Q: What does rev-vdW-DF2 give for C6H6 on Mo(321)?
A: The change in zero-point vibrational energy (ZPVE) upon adsorption is -0.11 eV, the net adsorbate charge (Bader partitioning of the electron density) is -1.07 e, the adsorption-induced work function shift Δφ for a surface area of 1.11 nm² per adsorbate is -0.51 eV and the highest adsorbate normal-mode frequency (harmonic approximation) is 3071 cm^-1.

Task: estimate the rev-vdW-DF2 result for c-CH(CH2CH3)CH2CH2CH2CH2/Ru(10-15).
Answer: change in zero-point vibrational energy (ZPVE) upon adsorption -0.06 eV, net adsorbate charge (Bader partitioning of the electron density) 0.01 e, adsorption-induced work function shift Δφ for a surface area of 1.35 nm² per adsorbate -0.72 eV and highest adsorbate normal-mode frequency (harmonic approximation) 3012 cm^-1